Computed values

Crystal; Space group; Method; Result
ZrMnPt6; P4/mmm; DFT (r2SCAN); "V_zz(Zr) -0.67 ×10²¹ V/m²; asymmetry parameter of the electric field gradient at Zr 0.00; magnitude of the Zr quadrupole coupling constant 2.86 MHz; highest nuclear quadrupole resonance frequency of zirconium 0.859 MHz; V_zz(Mn) 0.47 ×10²¹ V/m²; asymmetry parameter of the electric field gradient at Mn 0.00"
MoNb3W; C2/m; DFT (r2SCAN); "V_zz(W) -5.03 ×10²¹ V/m²; asymmetry parameter of the electric field gradient at W 0.55"
Hf4Cu2In5; P2/m; DFT (r2SCAN); "V_zz(Cu) 3.20 ×10²¹ V/m²; asymmetry parameter of the electric field gradient at Cu 0.55; magnitude of the Cu quadrupole coupling constant 17.0 MHz; highest nuclear quadrupole resonance frequency of copper 8.93 MHz"
Ag5BF8; I-4; DFT (r2SCAN); "V_zz(B) 0.077 ×10²¹ V/m²; asymmetry parameter of the electric field gradient at B 0.00; magnitude of the B quadrupole coupling constant 0.075 MHz; highest nuclear quadrupole resonance frequency of boron 0.038 MHz"
Br8Ga2Sn3; C2/m; r2SCAN+rVV10; "V_zz(Ga) -1.45 ×10²¹ V/m²; asymmetry parameter of the electric field gradient at Ga 0.18; magnitude of the Ga quadrupole coupling constant 6.01 MHz; highest nuclear quadrupole resonance frequency of gallium 3.02 MHz"
AgK3Se4; Immm; r2SCAN+rVV10; "V_zz(Ag) 12.7 ×10²¹ V/m²; asymmetry parameter of the electric field gradient at Ag 0.02; V_zz(Se) 54.8 ×10²¹ V/m²; asymmetry parameter of the electric field gradient at Se 0.34"
ClFeLiO4Se; P21/m; r2SCAN+U; "V_zz(Se) 2.16 ×10²¹ V/m²; asymmetry parameter of the electric field gradient at Se 0.57; V_zz(Cl) 9.67 ×10²¹ V/m²; asymmetry parameter of the electric field gradient at Cl 0.08; magnitude of the Cl quadrupole coupling constant 19.1 MHz; highest nuclear quadrupole resonance frequency of chlorine 9.56 MHz"
CrMg2S8V3; R-3m; DFT (r2SCAN); "V_zz(Mg) 0.23 ×10²¹ V/m²; asymmetry parameter of the electric field gradient at Mg 0.00; magnitude of the Mg quadrupole coupling constant 1.08 MHz; highest nuclear quadrupole resonance frequency of magnesium 0.325 MHz; V_zz(Cr) -1.25 ×10²¹ V/m²; asymmetry parameter of the electric field gradient at Cr 0.00"